Formula, System, Method, Remark, Result
"α-Al2O3(0001), hydroxylated, 15.3 bridging OH groups/nm²", "reaction O-AlMe(OiPr)* → O-AlMe(OH)* + MeCH=CH2 (alkene elimination; following O-H* + AlMe2(OiPr) → O-AlMe(OiPr)* + CH4; the grafted Al is bonded to one O and one OH of the surface), 1.37 nm² cell", r2SCAN+rVV10, -, bond length d_O–H in the reaction product (shorter of two new bonds) 0.96 Å; length of the longer of the two newly formed O–H bonds in the product 0.98 Å
carbon-doped oxide (SiCOH) with one CH3 per Si (amorphous Si22C22O33H66 model), "one HCl molecule, at one cell's lowest site, centred 2.17 Å from the nearest atom of the undisturbed glass, closest contact H to O 1.88 Å", r2SCAN on r2SCAN+rVV10 geometries, not checked against measurements; the glass is a bond-switching model, "ΔE_sol (free gas → dissolved state, negative if exothermic) -0.12 eV"
reaction Rh(acac)(cod)* → Rh(cod)* + acac* on Rh(111) precovered with 0.6 acac per nm², "1.57 nm² cell, acac: acetylacetonate, cod: 1,5-cyclooctadiene", r2SCAN+rVV10//rev-vdW-DF2, the same calculation in rev-vdW-DF2 missed its lab check on clean surfaces' barriers; DFT didn't follow the whole path; the slab's lower magnetic state isn't used, Ea from the adsorbed reactant 0.44 eV; ETS relative to the gas-phase reactant -2.90 eV
"Ru (0001), bare", "reaction Ru(PhEt)(Et-chd) → Ru(PhEt)* + Et-chd* (Ru(PhEt)(Et-chd) = (1-ethyl-1,4-cyclohexadiene)(ethylbenzene)ruthenium), 1.01 nm² cell", r2SCAN+rVV10, not checked against measurements, "final-state energy with products adsorbed, relative to reactants at infinite separation -4.92 eV"